First-principles data

| crystal | system | method | remark | slab excess energy over the equally strained bulk, divided by the combined area of both faces [J m⁻²] | energy relative to the unstrained bulk monoclinic (P21/c) phase [meV per cation] | vacuum-level shift on going from the negatively to the positively polarised face [eV] |
|---|---|---|---|---|---|---|
| unsupported 6-cation-layer (001) slab cleaved from ferroelectric o-HfO2 (Pca21) | polar axis c, at +1.5% biaxial strain, bare, faces named by its polarization as cut | r2SCAN+rVV10 | not checked against measurements; the film left that phase as it relaxed, and what it became depends on the search | 1.899 | 600.7 | 0.00 |